DFT results

* methylated amorphous SiO₂ as a model for SiOCH, with 2.8 Si–CH₃ nm⁻² and 1.4 OH nm⁻², inhibitor layer of chlorotrimethylsilane (bound by SiMe3Cl + H* → SiC3H9* + HCl), 1.45 nm² cell: HSE06-D3(BJ)//r2SCAN+rVV10 (remark: r2SCAN+rVV10 missed its lab check on layers' densities and losses; another form might fill its gaps; one patch of a glass that a learned potential made; the slab may have a lower form; this layer may not form) saturated surface coverage, with filling stopped when sites run out or the energy gain per further molecule is more than 0.5 eV below that of the first 0.7 molecules per nm²
* gas-phase reaction ZnMe(NHtBu) → ZnMe(NH2) + Me2C=CH2: PBE0-D3(BJ) (remark: not checked against measurements) ΔH‡ (298 K), one step 257.6 kJ mol⁻¹, STS − S_reactants at 298 K and 1 bar, single step -3 J/(mol K)
* silicon (space group Fd-3m) with a substitutional arsenic concentration of 1.5×10²¹ atoms/cm³ (3.12 at.%), periodic array of neutral dopants, at the undoped r2SCAN lattice, no spin-orbit coupling: LAK on r2SCAN geometries (remark: the same calculation in HSE06 missed its lab check) Fermi level position above the VBM 1.460 eV, electron optical effective mass 0.394 m_0, unscreened Drude plasma energy 2.33 eV
* monoclinic HfO₂(001) after amination, with 3.8 bridging NH₂ and 3.8 bridging OH per nm², etch step *Hf + *NH2 + HF(g) + H2O(g) → *Hf-F + H2O(g) + NH3(g) (HF turning NH2 into NH3, with H2O as the proton's relay), 1.06 nm² cell: r2SCAN+rVV10 (remark: not checked against measurements; the surface is metastable, as it has a lower form) total co-adsorption energy of the two molecules in the initial state, negative for binding -1.26 eV, E_rxn, isolated reactants to isolated products -0.30 eV, best-site net reaction energy including product desorption, relative to the separated reactants -1.10 eV, energy of the adsorbed product state with respect to the separated reactants -2.17 eV
* W (space group Pm3̄n), Fᵢ, most stable site, F next to 5 W, F taken from HF with release of H2: PBEsol on rescaled r2SCAN geometries (remark: not checked against measurements) dissolution energy neglecting zero-point vibrations 4.84 eV, E_sol incl. r2SCAN ZPE 4.80 eV
* gas-phase EI fragmentation GaH(NH₂)₂ + e⁻ → [Ga(NH₂)₂]⁺ + H + 2e⁻: CCSD(T)//ωB97X-D3(BJ) (remark: not checked against measurements) thermochemical onset at 0 K 10.23 eV
* Ta (space group Im3̄m), step running along the [001] direction on the (110) facet, unreconstructed, one layer high, from the vicinal (310) surface with terraces 4.6 Å wide, for the Ta atom with 13 neighbours within 3.41 Å: GGA-PBEsol outward displacement from the bulk position normal to the vicinal surface 0.00 angstrom, average change from bulk in the lengths of bonds to neighboring atoms -0.8 %, occupied d-band center relative to the Fermi level -1.85 eV
* interstitial O near the interface of amorphous SiO2 on amorphous InGaZnO4, 1.6 Å into the amorphous SiO2 from interface 2, bonded to 2 O at charge +2, bonded to 2 Si at charge -2: HISS (remark: one site in one model; the defect moves or rebonds away from this site; not converged with the cell's size; its depth differs with its charge; the same calculation in HSE06 missed its lab check) spacing of the (q/q−1) and (q+1/q) charge transition levels, U_eff = ε(q/q−1) − ε(q+1/q), at q = 0 3.13 eV
* the reaction CH2CHCHCHO* + O* → CH2CHCHCO* + OH* on Ir(211): rev-vdW-DF2 (remark: a much lower path may exist) C–H distance in the transition state, breaking bond 1.49 angstrom, transition-state H–O distance for the bond being formed 1.14 angstrom, rigid-slab imaginary frequency at the first-order saddle point, given as a positive number 1009 cm^-1, net Bader charge of the adsorbate at the transition state -0.98 e, ZPE(TS) − ZPE(reactant state) -0.16 eV
* wurtzite AlN with S replacing N at the 180° domain wall on (112̄0), the armchair inversion boundary, charge +1, one defect per 107 Å² of wall, wall moving held flat: PBEsol on r2SCAN+rVV10 geometries (remark: not checked against measurements; uncorrected for its images' field, which can attract the wall) activation energy of the single wall step that crosses the defect, taken in the easier direction 1.830 eV, barrier to the wall stepping through the defect in the less favourable direction 1.831 eV, overall DW propagation barrier across the defect site (easier direction) 2.132 eV, overall DW propagation barrier across the defect site (harder direction) 2.132 eV
* gaseous VF3⁻, quartet, anion of: vanadium trifluoride: ωB97X-D3(BJ) harmonic normal-mode frequency no. 1 of 6 counted from the lowest 114 cm^-1, harmonic normal-mode frequency no. 2 of 6 counted from the lowest 146 cm^-1, harmonic normal-mode frequency no. 3 of 6 counted from the lowest 152 cm^-1, harmonic normal-mode frequency no. 4 of 6 counted from the lowest 495 cm^-1, harmonic normal-mode frequency no. 5 of 6 counted from the lowest 586 cm^-1, harmonic normal-mode frequency no. 6 of 6 counted from the lowest 587 cm^-1
* YAlGe (space group Cmcm), r2SCAN structure, axes a < c < b: r²SCAN Sharvin conductance per unit area through the (111) plane 0.400 ×10¹⁵ S/m²